r²SCAN molecular dynamics gives the recoil ejection of HfF3 from the surface of fluorinated monoclinic HfO2(001) (7.6 bridging F per nm²) after a further 0.9 replacements per nm² of O by 2 F (kick along the outward normal to the group HfF3 as a whole with ligands that it shared with its neighbours, which has 4 Hf-O and 3 F-Hf bonds to the surface and whose Hf lies 2.30 Å below the highest atom, 1.06 nm² cell at 0 K, one trajectory after a recoil of 23.94 eV, the departing fragment being the kicked atoms with any ligands that hung on them, less any that have broken away) (remark: may be off, as the trajectory didn't conserve energy well) a normal kinetic energy of the departing fragment at 13.29 fs of 20.70 eV, a normal kinetic energy of the departing fragment at 26.16 fs of 16.42 eV, a normal kinetic energy of the departing fragment at 39.89 fs of 13.44 eV, a normal kinetic energy of the departing fragment at 54.9 fs of 11.18 eV, a normal kinetic energy of the departing fragment at 72.59 fs of 9.12 eV and a normal kinetic energy of the departing fragment at 90.39 fs of 8.29 eV.

r²SCAN molecular dynamics predicts that the recoil ejection of Ga from the surface of GaN(0001) with θ(Cl) = 3/4 ML, 1 ML being one per top Ga (kick along the outward normal to the Ga atom, which has 3 Ga-N and 2 Ga-Cl bonds to the surface and lies 2.12 Å below the highest atom, 1.05 nm² cell at 0 K, one trajectory after a recoil of 7.093 eV, the departing fragment being the kicked atoms with any ligands that hung on them, less any that have broken away) (remark: may be off, as the trajectory didn't conserve energy well) has a normal kinetic energy of the departing fragment at 13.47 fs of 5.84 eV, a normal kinetic energy of the departing fragment at 25.66 fs of 3.54 eV, a normal kinetic energy of the departing fragment at 48.11 fs of 1.09 eV, a normal kinetic energy of the departing fragment at 81.8 fs of 0.61 eV, a normal kinetic energy of the departing fragment at 123.9 fs of 0.16 eV and a normal kinetic energy of the departing fragment at 180.04 fs of 0.70 eV.

r²SCAN molecular dynamics gives the recoil ejection of SiI from the surface of H-terminated Si(111) (initially one H per surface Si) with 5.2 H atoms per nm² replaced by I (kick along the outward normal to the group SiI as a whole, which has 3 Si-Si bonds to the surface and whose Si lies 2.45 Å below the highest atom, 1.15 nm² cell at 0 K, one trajectory after a recoil of 29.17 eV, the departing fragment being the kicked atoms with any ligands that hung on them, less any that have broken away) a normal kinetic energy of the departing fragment at 8.77 fs of 28.31 eV, a normal kinetic energy of the departing fragment at 17.8 fs of 26.26 eV, a normal kinetic energy of the departing fragment at 26.93 fs of 24.13 eV, a normal kinetic energy of the departing fragment at 36.19 fs of 22.74 eV, a normal kinetic energy of the departing fragment at 45.59 fs of 21.86 eV and a normal kinetic energy of the departing fragment at 55.16 fs of 21.08 eV.

r²SCAN molecular dynamics gives the recoil ejection of Zn from the surface of (10-10) facet of wurtzite-structure ZnO, bare before replacement of O by 2 Cl at 1.5 nm⁻² (kick along the outward normal to the Zn atom, which has 2 Zn-O and 2 Zn-Cl bonds to the surface and lies 2.85 Å below the highest atom, 1.34 nm² cell at 0 K, one trajectory after a recoil of 13.85 eV, the departing fragment being the kicked atoms with any ligands that hung on them, less any that have broken away) a normal kinetic energy of the departing fragment at 67.82 fs of 5.75 eV, a normal kinetic energy of the departing fragment at 81.35 fs of 4.78 eV, a normal kinetic energy of the departing fragment at 93.7 fs of 4.01 eV, a normal kinetic energy of the departing fragment at 110.21 fs of 3.10 eV, a normal kinetic energy of the departing fragment at 128.18 fs of 2.32 eV and a normal kinetic energy of the departing fragment at 147.98 fs of 1.73 eV.